DFT results

Compound  Symmetry  Case  Method  Remark  Result
NaH4O2I  P-1  tellurium at the iodine position (Te_{I}), 1 in 6  optB86b-vdW  -  M_tot per cell 0.999 Bohr magnetons; maximum site-projected spin moment 0.407 Bohr magnetons
PbNiK2N6O12  Fm-3  neutral oxygen monovacancy (V_{O}), 44-atom cell  r2SCAN+rVV10  -  M_tot per cell 4 Bohr magnetons; maximum site-projected spin moment 1.508 Bohr magnetons
chalcopyrite MgSiAs2  -  cobalt at the silicon position (Co_{Si}), 1 in 10  PBEsol+SOC  -  M_tot per cell 1.004 Bohr magnetons; maximum site-projected spin moment 0.828 Bohr magnetons; largest single-atom μ_orb (magnitude) 0.090 Bohr magnetons
perovskite CuSeO3  -  tellurium at the selenium position (Te_{Se}), 25% Te  DFT (PBEsol)  -  M_tot per cell 3.999 Bohr magnetons; maximum site-projected spin moment 0.585 Bohr magnetons
GaIn5As3Sb3  P3m1  neutral indium monovacancy (V_{In}) (site 4 of 5), 36-atom cell  DFT (PBEsol)  doubtful  M_tot per cell 0.362 Bohr magnetons; maximum site-projected spin moment 0.047 Bohr magnetons
LaCoN3 (lanthanum cobalt nitride)  C2/m  neutral nitrogen monovacancy (V_{N}) (site 1 of 3), 30-atom cell  DFT (PBEsol)  -  M_tot per cell 1 Bohr magnetons; maximum site-projected spin moment 0.572 Bohr magnetons
UO3 (uranium oxide)  P2_12_12_1  tantalum at the uranium position (Ta_{U}), 1 in 8  r2SCAN meta-GGA  -  M_tot per cell 1 Bohr magnetons; maximum site-projected spin moment 0.743 Bohr magnetons
VMn2Se3 (vanadium manganese selenide)  Pm  iron at the manganese position (Fe_{Mn}) (8-fold site), 1 in 8  r2SCAN+rVV10  -  M_tot per cell 1 Bohr magnetons; maximum site-projected spin moment 4.043 Bohr magnetons
Ca3AsP2  P-62m  neutral interstitial nitrogen atom (N_{i}), 36-atom cell  r2SCAN meta-GGA  -  M_tot per cell 1 Bohr magnetons; maximum site-projected spin moment 0.187 Bohr magnetons
Fe-Ga compound FeGa3  P4_2/mnm  selenium at the gallium position (Se_{Ga}) (3-fold site), 1 in 24  DFT-LDA  doubtful: the moment doesn't fit the electron count, so bands are partly filled on this k-mesh  M_tot per cell 0.591 Bohr magnetons; maximum site-projected spin moment 0.203 Bohr magnetons
AgAlS2 (silver aluminum sulfide)  P3m1  bismuth at the sulfur position (Bi_{S}) (4-fold site), 12.5% Bi  DFT (PBEsol)  doubtful  M_tot per cell 0.165 Bohr magnetons; maximum site-projected spin moment 0.039 Bohr magnetons
NaI3O8  P-4  phosphorus at the oxygen position (P_{O}) (site 4 of 4), 6.25% P  DFT-LDA  -  M_tot per cell 1 Bohr magnetons; maximum site-projected spin moment 0.320 Bohr magnetons